Calculated properties

product complex for the gas-phase ligand-exchange reaction W(CH3)6 + BH3 → WH(CH3)5 + BH2CH3, singlet state by r2SCAN-D4//ωB97X-D3(BJ) (remark: not checked against measurements) → H − H(separated reactants) at 298 K -154.6 kJ mol⁻¹
HfO2 in Pca21, Mg on Hf's site, net spin 0 μB at charge 0 and 1 μB at charge -1 by HSE06 (remark: one charge is never the lowest (negative U); from an extrapolated curve; such values missed their lab check) → lattice relaxation energy in charge state 0, starting from the relaxed structure of charge state -1 3.06 eV
non-crystalline In–Ga–Zn oxide with [In]:[Ga]:[Zn] = 1:4:1, Ga atom (bonded to 4 O; 3.40 Å from the defect) at an O vacancy holding one H (charge -1; as H on metal; the missing O was bonded to 2 Ga and 1 Zn; nearest metals Ga at 1.5 Å, Ga at 1.5 Å, Zn at 2.1 Å, Zn at 3.5 Å and Zn at 3.6 Å) by LAK on r2SCAN geometries (remark: such values missed their lab check; a learned potential made the glass; metals trap two of the electrons, and in HSE06 such forms are almost never as stable as charge +1) → ⁷¹Ga NMR quadrupolar coupling parameter C_Q -28.1 MHz
amorphous Ga-Zn oxide (Ga:Zn = 1:2), O atom (bonded to 1 Ga and 3 Zn; 3.63 Å from the defect) at interstitial H (charge -1; as a hydroxyl; nearest metals Zn at 2.5 Å, Zn at 2.6 Å, Ga at 2.7 Å, Zn at 2.7 Å and Ga at 2.7 Å) by HSE06 on r2SCAN geometries (remark: such values missed their lab check; a learned potential made the glass; metals trap two of the electrons, and in HSE06 such forms are almost never as stable as charge +1; includes a lasting rearrangement of the glass) → ¹⁷O C_Q 3.43 MHz
Cu in Fm-3m, Ni-B pair (Ni on Cu's site and interstitial B), 108-site supercell, 3.13 Å apart, sharing 3 host neighbours, B beside 6 Cu by r2SCAN → excess relaxation volume of the pair over the two separated defects combined 0.0 Å^3, largest displacement among the host lattice atoms 0.16 angstrom, net Bader charge of nickel -0.04 e, closest Ni-Cu contact 2.50 angstrom, Ni off-site displacement 0.03 angstrom, net Bader charge of boron -0.24 e
gas-phase protolytic ligand exchange between RuCl4 and (CH3)2NNH2 forming Ru(CH3N(CH3)NH)Cl3 and HCl by ωB97X-D3(BJ) (remark: a ground state's spin is unsure) → Δ‡S at 298 K and 1 bar (singlet PES, referenced to separated reactants) -191.9 J/(mol K), ZPE contribution to ΔH‡ relative to the separated reactants on the singlet surface -4.0 kJ mol⁻¹
amorphous In-Ga-Zn oxide (In:Ga:Zn = 10:1:1), O atom (bonded to 4 In; 3.61 Å from the defect) at interstitial H (charge -1; as a hydroxyl; nearest metals In at 2.7 Å, In at 2.8 Å, In at 2.8 Å, In at 3.0 Å and In at 3.0 Å) by HSE06 on r2SCAN geometries (remark: such values missed their lab check; a learned potential made the glass; metals trap two of the electrons, and in HSE06 such forms are almost never as stable as charge +1; includes a lasting rearrangement of the glass) → ¹⁷O C_Q -1.82 MHz
α-cristobalite SiO2(101) slab with 4.9 single Si–OH groups per square nanometer of surface, reaction O-SiH2(NEt2)* + N2H4 → O-SiH2(NHNH2)* + HNEt2 (co-reactant's ligand exchange; following O-H* + SiH2(NEt2)2 → O-SiH2(NEt2)* + HNEt2; the grafted Si is bonded to one O of the surface), 1.63 nm² supercell by transition-state theory on HSE06-D3(BJ)//r2SCAN+rVV10 with a CCSD(T) cluster correction (remark: r2SCAN+rVV10 missed its lab check on barriers; a higher saddle may lie on the way; the products lie above the transition state) → log10 surface reaction rate constant (s⁻¹, from the adsorbed state, 300 °C) 3.7, log10 surface reaction rate constant (s⁻¹, from the adsorbed state, 400 °C) 4.8
ordered Hf0.5Zr0.5O2 in Pc, Hf-site Ag, polar orthorhombic phase, Hf and Zr in alternate (001) planes, charge 0, spin 1/2, about C1 symmetry, nucleus: Ag with 5 O at 1.99 to 2.53 Å, part of the defect, 2.53 Å from the atom with the most spin by HSE06 → Voronoi spin population of the atom 0.041 electrons, atomic s spin population ρ_s (PAW sphere) -0.001 electrons, d contribution to the site's PAW-sphere spin magnetisation 0.043 electrons
ordered GeSe0.25S0.75 in P-1, S-site Sb, ordered alloy, Wyckoff site 2i with 3 Ge neighbors at an average distance of 2.44 Å, chemical potentials of the pure elements by HSE06 (remark: not checked against measurements) → defect formation energy at mid-gap 1.52 eV, preferred defect charge q with the electron chemical potential at mid-gap -1 e, E_form at the VBM (q = +1) 1.68 eV, E_form at the VBM (q = 0) 1.90 eV, E_form at the VBM (q = -1) 2.33 eV
zinc blende gallium(III) arsenide, Ga-site Pt, charge +1, spin 1, about Cs symmetry, nucleus: As with 4 Ga at 2.45 to 2.46 Å, 6.16 Å from the atom with the most spin, mean of 2 alike by r2SCAN on HSE06 geometries (remark: the ground state is unsure; sensitive to the k-mesh) → Voronoi spin population of the atom 0.027 electrons
chlorinated α-Al2O3(0001), with 5.1 terminal Cl and 5.1 bridging OH per nm², reaction O-H* + Si2Cl6 → O-Si(SiCl3)Cl2* + HCl (first ligand exchange; SiCl3 = trichlorosilyl), 1.37 nm² cell by rev-vdW-DF2//r2SCAN+rVV10 (remark: r2SCAN+rVV10 missed its lab check on barriers) → barrier height ΔE‡ referenced to the adsorbed reactant state 2.78 eV, barrier height measured from the separated reactants 2.50 eV, reverse barrier height measured from the adsorbed product state 0.67 eV, overall energy barrier including desorption (largest rise from any state to a subsequent one) 2.78 eV
hafnium orthosilicate in I41/amd, Hf-site Ni, spin magnetic moments of 3 and 2 μB in charge states +1 and 0, respectively by HSE06 (remark: such energies were too low in their lab check) → vertical emission energy for recombination of a conduction band electron with the defect in charge state +1 5.34 eV, vertical excitation energy from the defect level to the CBM, initial charge state 0 7.17 eV, classical (Franck-Condon) emission energy for radiative hole capture at charge 0 0.07 eV, vertical excitation energy from the VBM to the defect level, initial charge state +1 1.90 eV
NbP in I41md, free-standing 1.09 nm thick (112) film, 10 atomic layers, unlike faces with the top one Nb-terminated, with 3.4 N atoms/nm² adsorbed in an ordered layer on the top face, 300 K, current along [1-10] by r2SCAN (remark: not checked against measurements; magnetic here, unlike the bulk, perhaps spuriously; functionals differ widely on its moments) → ballistic conductance per unit width 2.07 G₀/nm, Sharvin conductance per unit cross section G_Sh/A 0.146 ×10¹⁵ S/m², per-area ballistic conductance ratio (G/A)/(G/A)_bulk 2.21, relative conductivity σ/σ_bulk (constant-τ approximation, same τ for both) 0.687, relative contribution of the majority spin channel to the total ballistic conductance 54 %, ballistic conductance ratio G/G_clean (same crystallographic direction) 0.847
rhombohedral lanthanum aluminum oxide, migration of the Fe interstitial, path: the lowest for long-range travel along one line, charge +3 by r2SCAN (remark: rough, as the host's stress is far from linear; a rival form or path lies close; the supercell may bias an open shell's anisotropy; a doubtful electronic state; it may have changed its form; not checked against measurements) → activation energy for migration in the most favorable orientation, uniaxially stressed along [100] to +1% strain 2.085 eV
clean Mo(110), surface Mo atom (bonded to 10 Mo, and to 2 C of the adsorbate; 0.1 Å above the adsorbate-free surface's top heavy atom; one of 2 alike) beside intact adsorbed SiPh(OMe)3, adsorption density 0.65 nm⁻² by RPBE ΔSCF on r2SCAN+rVV10 geometries (remark: its lab check passed, but had no case like this) → Mo 3d5/2 BE (vs. E_F, one-point calibration to experiment) 227.74 eV, ΔBE(Mo 3d5/2) vs. the substrate peak -0.16 eV
substitutional N on the O site near the interface of Al2SiO5 on GaN(0001), 0.8 Å from interface 1 into the amorphous Al2SiO5 layer, Ga-polar GaN(0001) in contact with a-Al2SiO5, site with 2 Al, 1 Ga nearest neighbours by HSE06 (remark: one site in one model; not converged with the cell's size; this method missed its lab check; includes rebonding) → ΔQ (+2/0) 11.5 amu^½ Å
SiH3CH3 adsorbate on tetragonal WSi2(112) (Si termination) precovered with N(CH3)2 at 4.0 nm⁻², surface cell area 1.24 nm² by r2SCAN+rVV10//rev-vdW-DF2 (remark: the same calculation in rev-vdW-DF2 missed its lab check on clean surfaces) → adsorption energy E_ads (negative = bound) -0.31 eV, change in E_ads with respect to the pristine surface (positive = less strongly bound) 0.01 eV
Ba/W co-substituted Pca2₁ HfO2 (Ba on 3.12% of cation sites, W on 3.12% of cation sites), relaxed lattice parameters and positions (zero stress), one Hf30BaWO64 SQS, no configurational averaging by HSE06 on r2SCAN+rVV10 geometries (remark: not checked against measurements) → computed electronic band gap (counting any defect levels) 3.56 eV
amorphous indium gallium oxide with an atomic In:Ga ratio of 1:1, O atom (bonded to 1 In and 2 Ga; 3.23 Å from the defect) at interstitial H (charge -1; as H on metal; nearest metals In at 1.8 Å, In at 2.1 Å, In at 3.1 Å, Ga at 3.3 Å and Ga at 3.3 Å) by HSE06 on r2SCAN geometries (remark: such values missed their lab check; a learned potential made the glass; usually not the lowest form at this charge; includes a lasting rearrangement of the glass) → ¹⁷O C_Q 5.39 MHz
amorphous gallium zinc oxide with an atomic Ga:Zn ratio of 2:1, O atom (bonded to 2 Ga and 1 Zn; 2.68 Å from the defect) at an O vacancy holding one H (charge -1; as H on metal; the missing O was bonded to 2 Ga and 1 Zn; nearest metals Ga at 1.6 Å, Zn at 1.8 Å, Ga at 3.1 Å, Zn at 3.4 Å and Ga at 3.5 Å) by r2SCAN (remark: such values missed their lab check; a learned potential made the glass; metals trap two of the electrons) → ¹⁷O C_Q 3.84 MHz, electric-field-gradient (EFG) asymmetry η 0.70
orthorhombic (Pca2_1) ZrO2(001) ferroelectric capacitor with Ti-terminated TiN(111) electrodes at zero bias, 8 cation planes thick, rock-salt TiN strained to fit the film, abrupt single-domain model, polarization counted from cubic fluorite, with 1/2 H added for each outermost cation at its top interface, polarized away from the top interface by r2SCAN+rVV10 (remark: the same calculation in HSE06 missed its lab check; a band edge is near the Fermi level in r2SCAN+rVV10, so carriers may spill into the film; electrons in the film probably pin an interface's barrier) → n-type SBH (polarization away from the interface) 0.72 eV, Schottky barrier for electrons Φ_Bn (P toward the contact) 0.26 eV, hole barrier height for polarization directed away from the interface 3.72 eV, Schottky barrier for holes Φ_Bp (P toward the contact) 4.17 eV
polar orthorhombic (Pca21) HfO2 with La on 6.25% of the cation sites and Ta on 6.25% of the cation sites, (001) film at +2% biaxial strain, one quasi-random Hf28La2Ta2O64 cell, uniform polarization reversal with oxygen crossing the cation planes, through Pbcm by r2SCAN+rVV10 → mean anion displacement between the two polarization states, relative to the cations 0.747 angstrom, effective charge of an anion over its travel -2.09 e
ligand exchange reaction [Au(H2O)2]⁺ + Br⁻ → [AuBr(H2O)] + H2O in water by DLPNO-CCSD(T)/CBS//B3LYP-D4 plus ωB97M-V/SMD solvation with no outer waters (remark: the same calculation in ωB97M-V/SMD missed its lab check; the method's mean absolute error on like measurements is 9.5 log units) → log10 of the association constant at 25 °C 20.8
BAs (F-43m) with C on 1.56% of the B sites (5.7×10²⁰ cm⁻³), periodic array of neutral dopants, at the undoped r2SCAN lattice, no spin-orbit coupling by HSE06 on r2SCAN geometries (remark: not checked against measurements) → change in VBM energy due to doping, with the host atom cores as reference -0.032 eV, valence-band-edge spectral weight after doping 99 %, C contribution to the valence band maximum 0.6 %, change in CBM energy due to doping, with the host atom cores as reference -0.094 eV, conduction-band-edge spectral weight after doping 91 %, projection of the CBM state onto C 5.1 %
Hf0.5Zr0.5O2/SiO2 (IL)/Si(001), Si atom (bonded to 3 O at 1.62 to 1.63 Å and 1 Si at 2.35 Å; 2.1 Å from the defect's centre; 0.8 Å into the amorphous SiO2 from the SiO2/Hf0.5Zr0.5O2 interface nearest the channel's lower face) at an O vacancy (charge 0; 0.8 Å into the amorphous SiO2 from the SiO2/Hf0.5Zr0.5O2 interface nearest the channel's lower face) in a stack by PBEsol ΔSCF on HSE06 geometries (remark: atoms' shifts narrowly missed their lab check; one small model of the interface; atoms move off their sites; the frozen core made Si's shifts 12% too large in test molecules) → ΔE_B(Si 2p) relative to the same atom in the defect-free system -1.28 eV, contribution of initial-state effects to the silicon 2p XPS shift compared with the same atom without the defect -0.99 eV, contribution of final-state screening to the silicon 2p XPS shift compared with the same atom without the defect -0.29 eV
bare Si0.5Ge0.5(100), with buckled dimers (p(2×2)), C atom (bonded to 3 H and N; one of 2 alike) of intact adsorbed HNMe2, coverage 0.82 per nm² by HSE06 ΔSCF on r2SCAN+rVV10 geometries (remark: one random arrangement of the alloy) → E_B(C 1s) (adsorbate-free surface E_vac = 0, calibrated to one experimental line) 291.35 eV
reaction SiH2I2* → SiH2I* + I* on Si-terminated MnP-type RhSi(011) (axes b < a < c) precovered with 4.4 PF3 per nm², surface cell area 1.58 nm² by rev-vdW-DF2 → Si–I distance in the transition state, breaking bond 2.65 angstrom, magnitude of the TS imaginary frequency with the slab atoms held fixed 86 cm-1, q_Bader(ads) at the TS 0.12 e, change in forward activation energy on including zero-point energy -0.02 eV
CNTi2 in I41/amd, N-site Bi, alloy with ordered site occupancies by r2SCAN (remark: not checked against measurements) → Bi impurity formation energy, referenced to bulk Bi and N2 11.91 eV
unmodified GaN (10-10) surface, ordered monolayer of the carboxylic acid C5H10O2 (R-COOH → RCOO* + H*, R = butyl, H* on a surface anion), packing density 3.04 molecules/nm², 1 per supercell by BEEF-vdW on rev-vdW-DF2 geometries (remark: this kind of calculation missed its lab check; such changes were mostly too negative) → work function shift relative to the uncoated surface, from the vacuum potential step in the absence of band bending -1.30 eV
a single Ag adatom at an A step (with a square microfacet) of Al(111) by transition-state theory on RPBE with r2SCAN+rVV10's prefactor (remark: the same calculation in r2SCAN+rVV10 missed its lab check on barriers; the prefactor is assumed, and may be tenfold off) → interlayer mass-transport rate per path, exchange mechanism, downward, at 25 °C 2.2e+10 s⁻¹, interlayer mass-transport rate per path, exchange mechanism, downward, at 100 °C 5e+10 s⁻¹
acetylacetone (enol) adsorbed on fluorinated bixbyite Y2O3(111), with 9.3 F per nm², coverage 0.52 per nm², reacted: split into C5H7O2 (on Y) and H (on O), 1 O-H bond opened by r2SCAN+rVV10 (remark: not checked against measurements; one of several forms of this termination; other products may be lower) → reactive adsorption energy E_ads vs. gas-phase adsorbate (more negative = stronger binding) -1.69 eV